(110)Si/SiO2 structure, Si atom (bonded to 3 O at 1.63 to 1.64 Å and 1 Si at 2.38 Å; 1.4 Å from the defect's centre; 5.4 Å into the amorphous SiO2 from the interface) at an O vacancy (charge 0; 4.7 Å into the amorphous SiO2 from the interface) in a stack by HSE06 ΔSCF (remark: atoms' shifts narrowly missed their lab check; one small model of the interface; the frozen core made Si's shifts 12% too large in test molecules; includes this model's interface dipole) → Si 2p core-level shift relative to the mean binding energy inside defect-free Si 3.14 eV